DFT results

Compound & Space group & Method & Result \\
\hline
Cs3BSe3O12 & P2_1/c, No. 14 & r²SCAN & average Bader volume of Cs 36.8 Å³; average Bader volume of B 1.2 Å³; average Bader volume of Se 8.6 Å³; average Bader volume of O 17.6 Å³ \\
PdRh5Te8 & F-43m & r²SCAN & DOS at the Fermi level 0.51 per eV per atom \\
LaTa2O5N & P2_1, No. 4 & r²SCAN & O 2p orbital occupancy per atom 4.9; oxygen 2p band centre (filled states only, valence band top at zero) -3.17 eV; N 2p orbital occupancy per atom 4.1; nitrogen 2p band centre (filled states only, valence band top at zero) -1.52 eV \\
Y8SiSe3S3 & R-3m, No. 166 & r²SCAN & Im ε_inter at ħω = 3 eV 4.8; Im ε_inter at ħω = 5 eV 6.3 \\